DFT results

formula	space group	case	method	remark	principal ¹³⁹La hyperfine value (smallest in size) [MHz]	principal ¹³⁹La hyperfine value (middle in size) [MHz]	principal ¹³⁹La hyperfine value (largest in size) [MHz]
hexagonal lanthanum sesquioxide	P-3m1, trigonal	substitutional iron impurity at the lanthanum site, charge 0, spin 5/2, about C3v symmetry, nucleus: La with 7 O at 2.37 to 2.77 Å, 3.93 Å from the atom with the most spin, mean of 6 alike	hybrid DFT (HSE06)	hardly checked against measurements for such a metal; the isotropic part lacks core polarization	2.21	2.39	3.78